Computed values

rev-vdW-DF2 gives CCCHCHCC adsorbed on the TiSi2 (131) facet terminated by silicon and titanium (C54 structure, a axis shortest, c axis longest) (remark: this method missed its lab check) a formation energy (against CH4(g) and H2(g)) of 7.04 eV. RPBE//rev-vdW-DF2 gives CH2CH adsorbed on Ru(0001) (remark: the same calculation in rev-vdW-DF2 missed its lab check) a formation energy (against CH4(g) and H2(g)) of 2.08 eV. r2SCAN+rVV10//rev-vdW-DF2 predicts that SiCl(ads) on IrSi(011) (b < a < c setting) with outermost Si layer (remark: the same calculation in rev-vdW-DF2 missed its lab check) has a formation energy (against SiH4(g), HCl(g) and H2(g)) of -1.96 eV. RPBE//rev-vdW-DF2 predicts that Cp adsorbed on Ni/Si-terminated NiSi(111) (remark: the same calculation in rev-vdW-DF2 missed its lab check) has a formation energy (against CH4(g) and H2(g)) of 5.93 eV. r2SCAN+rVV10//rev-vdW-DF2 gives AlHF adsorbed at the Al-terminated γ-TiAl(110) surface (remark: the same calculation in rev-vdW-DF2 missed its lab check; the slab's lower magnetic state isn't used) a formation energy (against Al(s) and HF(g)) of -2.38 eV. rev-vdW-DF2 gives CH adsorbed on Ir(111) with an F precoverage of 9.7 nm⁻² (surface cell area 1.03 nm²) (remark: this method missed its lab check on clean surfaces) a formation energy (against CH4(g) and H2(g)) of 0.55 eV and a change in adsorption energy from the clean surface (positive if weaker) of 0.14 eV. rev-vdW-DF2 gives CHCHC adsorbed on Si-terminated PtSi(011) (axes b < a < c) (remark: this method missed its lab check) a formation energy (against CH4(g) and H2(g)) of 4.82 eV. r2SCAN+rVV10//rev-vdW-DF2 predicts that atomic oxygen adsorbed on rhodium (111) with oxygen preadsorbed at 7.6 atoms/nm² (surface cell area 1.57 nm²) (remark: the same calculation in rev-vdW-DF2 missed its lab check on clean surfaces; the search may have missed a lower arrangement of the layer; the slab's lower magnetic state isn't used) has a formation energy (against H2O(g) and H2(g)) of 0.99 eV. HSE06 (relaxed in HSE06) predicts that amorphous In-Ga-O (In:Ga = 1:1) containing one interstitial N2 molecule (at a site beside a void where it rests at charge 0 as an N2 molecule, with N bonded to In at 2.60 Å, and N bonded to Ga at 2.28 Å, Fermi level at the conduction band minimum, against N2 gas) (remark: a learned potential made the glass; not checked against measurements; without dispersion; one site in one model) has a formation energy (charge 0) of 0.85 eV. optB88-vdW//rev-vdW-DF2 predicts that cyclic surface species [C(CH2CH3)(SiH2)CHCHCHCH] on the Si termination of CoSi2(111) (remark: the same calculation in rev-vdW-DF2 missed its lab check) has a formation energy (against CH4(g), SiH4(g) and H2(g)) of 6.07 eV. r2SCAN+rVV10//rev-vdW-DF2 predicts that NHCHCHN adsorbed on Al/Ni-terminated NiAl(110) (remark: the same calculation in rev-vdW-DF2 missed its lab check) has a formation energy (against NH3(g), CH4(g) and H2(g)) of 2.92 eV. RPBE//rev-vdW-DF2 predicts that CH3C(O)CHC(CH2)O adsorbed on Sc/Si-terminated ScSi(010) (axes c < a < b) (remark: the same calculation in rev-vdW-DF2 missed its lab check; the program warned about an electronic state) has a formation energy (against CH4(g), H2O(g) and H2(g)) of 4.04 eV. RPBE//rev-vdW-DF2 gives adsorbed Ti(HN(CH3)2)(NH) on the nitrogen/titanium-terminated (100) surface of TiN (remark: the same calculation in rev-vdW-DF2 missed its lab check) a formation energy (against Ti(s), CH4(g), NH3(g) and H2(g)) of 2.58 eV. r²SCAN gives oxygen vacancy (V_O) in a-InGaZnO4 (mean over sites, EF = E_CBM, vs. ½O2) (remark: a learned potential made the glass; not checked against measurements; some of its traps are shallow in r2SCAN, and may ionise in a larger cell) a formation energy (charge 0) of 3.70 eV. RPBE//rev-vdW-DF2 predicts that PO on CsCl-type RuSi(110) terminated by both Ru and Si (remark: the same calculation in rev-vdW-DF2 missed its lab check) has a formation energy (against H2O(g), PH3(g) and H2(g)) of -0.28 eV. HSE06 (relaxed in HSE06) predicts that self-trapped holes (a peroxide at charge +2) in amorphous In-Ga oxide (In:Ga = 3:1) (on atoms within a few Å of an O site at the top of the valence band, originally bonded to Ga at 2.03 Å, In at 2.08 Å, In at 2.08 Å, Fermi level at the conduction band minimum, against the perfect film) (remark: a learned potential made the glass; not checked against measurements, and a related check on crystals missed; one site in one model) has a formation energy (charge +2) of 2.42 eV.